Simulation summary

At the LAK on r2SCAN geometries level, an O atom (bonded to 4 In at 2.12 to 2.34 Å) in amorphous In-Zn oxide (In:Zn = 2:1) (defect-free, quenched sample 6) (remark: such values missed their lab check; a learned potential made the glass) shows an oxygen-17 quadrupolar coupling C_Q of -1.95 MHz.
At the r2SCAN ΔSCF on HSE06 geometries level, an O atom (bonded to 3 Al at 1.79 to 1.94 Å; 2.8 Å from the defect's centre; 4.5 Å into the amorphous Al2O3 from the interface) at an O vacancy with added N (charge -1; 2.6 Å into the amorphous Al2O3 from the interface) in a stack of amorphous Al2O3 on amorphous InGaZnO4 (remark: atoms' shifts narrowly missed their lab check; one small model of the interface; includes a wider rearrangement of the stack) shows an O 1s chemical shift from the average binding energy in the bulk-like region of the amorphous Al$_2$O$_3$ in the absence of the defect of -0.19 eV.
At the LAK on r2SCAN geometries level, an O atom (bonded to 4 In at 2.11 to 2.49 Å) (the lower in coupling of 2 such) in amorphous indium-zinc oxide (5:1 In:Zn) (defect-free, quenched sample 5) (remark: such values missed their lab check; a learned potential made the glass; the sign means little, as η is near 1) shows an oxygen-17 quadrupolar coupling C_Q of -2.61 MHz.
According to r²SCAN, a Si dangling bond (backed by three C) with added SH near the interface of SiO2 on the polar faces of 4H-SiC (model 3) (0.7 Å into the 4H-SiC from interface 1, the Si face, (0001), of 4H-SiC against SiO2) (remark: one site in one model; the site was built around H, so may be tight; a lower structure may be missing; its depth differs with its charge; not checked against measurements) has a passivation reaction energy (negative if exothermic) exchanging atoms with orthorhombic S8 and H2 molecules (Fermi level at mid-gap of 4H-SiC) of -2.04 eV and a passivation reaction energy (negative if exothermic) from H$_2$S, releasing 1/2 H$_2$, Fermi level at mid-gap of 4H-SiC of -1.76 eV.
At the r2SCAN+rVV10 level, a single Cr adatom on Rh(100) (remark: the program warned about an electronic state; functionals disagree on its spin) shows an energy change when the adatom swaps with a surface atom of 0.194 eV.
At the r2SCAN ΔSCF on r2SCAN+rVV10 geometries level, a Sb atom (in ClHOSb; bonded to O and Cl, and to O of the surface) of the adsorbed product of the step O-SbCl2* + H2O → O-SbCl(OH)* + HCl (earlier: SbCl3 binds at O-H and loses Cl as HCl) on α-cristobalite SiO$_2$(101) with 4.9 Q³ silanols/nm² (coverage 0.61 per nm²) (remark: its lab check passed, but had no case like this; its calibration, in a metal, may not carry over; the product may have lower forms; less sure, as electrons probably drifted into a level that the hole pulls down) shows a Sb 3d5/2 binding energy (referenced to the vacuum level of the adsorbate-free surface, calibrated to one measured line) of 536.78 eV.
According to TASK, an As vacancy near the interface of Al2O3 on In0.5Ga0.5As(110) (7.1 Å into the In0.5Ga0.5As from interface 1, the upper (110) face of In0.5Ga0.5As against Al2O3, at a site bonded to 2 Ga + 2 In) (remark: one site in one model; one charge is only metastable; includes a wider rearrangement of the stack; the same calculation in HSE06 missed its lab check) has a (-1/-2) charge transition level above the VBM of In$_{0.5}$Ga$_{0.5}$As of 1.19 eV, a (-1/-3) charge transition level above the VBM of In$_{0.5}$Ga$_{0.5}$As of 1.10 eV and a (-2/-3) charge transition level above the VBM of In$_{0.5}$Ga$_{0.5}$As of 1.01 eV.
At the rev-vdW-DF2 level, AlH(N(CH3)2)2 adsorbed on Al/Cu-terminated θ-CuAl2(101) shows a change in zero-point energy upon adsorption of 0.06 eV, a net atoms-in-molecules (AIM) charge of the adsorbate of -0.35 e, an adsorption-induced work function change at a coverage of one adsorbate per 1.41 nm² of -0.67 eV and a highest-frequency harmonic mode of the adsorbate of 3027 1/cm.
According to HSE06 (partly with r2SCAN force constants) + T-matrix and Boltzmann transport, Co on C's site in 3C-SiC (space group F-43m) (charge +2, 1 unpaired electron, Co relaxed off the site, like an interstitial beside a vacancy, no free-carrier scattering, 1e20 defects/cm³) (remark: the same calculation in r2SCAN missed its lab check on dopants that give free carriers; leaves out scattering by the defect's spin or reorientation; may not be converged in the phonon mesh; from a small supercell, whose images affect the defect strongly; rough, as a distortion around the defect is nearly unstable) has a phonon thermal conductivity at room temperature with the defect's mass mismatch but unchanged force constants of 277 W m-1 K-1.
According to r2SCAN ΔSCF on r2SCAN+rVV10 geometries, an Al atom (in C4H10AlO4; bonded to 2 O, and to 3 O of the surface) of the adsorbed product of the step O-AlMe(OiPr)* + O3 → O-Al(OiPr)(OOOMe)* (earlier: AlMe2(OiPr) monomer binds at O-H and loses Me as CH4) on hydroxylated α-Al$_2$O$_3$(0001) surface with 15.3 bridging OH groups per nm² (coverage 0.73 per nm²) (remark: its lab check passed, but had no case like this; the product may have lower forms) has an Al 2p3/2 binding energy shift relative to the substrate peak of 0.33 eV, an Al 2p3/2 CLS in the initial-state approximation, relative to the substrate peak of 0.06 eV and a screening component of the substrate-referenced aluminum 2p3/2 binding-energy shift of 0.27 eV.
At the r2SCAN+rVV10//rev-vdW-DF2 level, RuO(OH)(ads) → RuO$_2$(ads) + H(ads) on RuAl(110) with mixed Al/Ru termination (remark: the same calculation in rev-vdW-DF2 missed its lab check; the slab's lower magnetic state isn't used) shows a forward activation barrier from the adsorbed reactant of 0.98 eV.
According to PBE0-D3(BJ) on r2SCAN+rVV10 geometries, the reaction Ge-S + HCl → Ge-Cl + H-S of one molecule with one Ge-S bond in GeS$_2$ (amorphous) (at one 2.34 Å bond picked for a low transition state, with the attacked Ge bonded to 2 S, and the leaving S to 2 Ge at an angle of 83° to the bond) (remark: not checked against measurements; a learned potential made the glass) has an encounter complex energy relative to the infinitely separated molecule and glass of -0.10 eV.